{"formula": "Co on the Ru sublattice at the Σ9 (221)[1-10] symmetric tilt GB of CsCl-ordered RuAl", "case": "on the Ru site under the strongest compression, 1 solute/0.80 nm²", "xc": "r²SCAN", "remark": "not checked against measurements", "segregation energy from a substitutional site in bulk RuAl (negative if bound) [eV]": -0.08}
{"formula": "P substituting for Ru at the coincidence interface of RuAl(110) with Ti-terminated TiN(111)", "case": "substituting for Ru 0.8 Å from the interface plane, one solute atom per 1.64 nm², matched at 13:21 surface cells, rotated by 11.3°, TiN strained by 1.7% and -1.2%", "xc": "r²SCAN", "remark": "not checked against measurements; an idealized interface, with no sites tried inside the TiN; a lower, rearranged form isn't counted", "segregation energy from a substitutional site in bulk RuAl (negative if bound) [eV]": -0.45}
{"formula": "P substituting for Ru at the coincidence interface of RuAl(110) with Ti(0001)", "case": "substituting on the most compressed Ru site, one solute atom per 1.26 nm², matched at 10:18 surface cells, rotated by 5.3°, Ti strained by -2.2% and -4.2%", "xc": "r²SCAN", "remark": "not checked against measurements; an idealized interface, with no sites tried inside the Ti", "segregation energy from a substitutional site in bulk RuAl (negative if bound) [eV]": -0.06}
{"formula": "Ti on the Ru site at the coincidence interface between RuAl(110) and Ta-terminated TaN(0001) in the WC structure", "case": "solute coverage 1 atom per 1.51 nm², 6:10 coincidence cell, 24.7° rotation, TaN strained 1.6% and -0.5%", "xc": "RPBE", "remark": "not checked against measurements; an idealized interface, with no sites tried inside the TaN", "segregation energy from a substitutional site in bulk RuAl (negative if bound) (most stable site) [eV]": 0.03}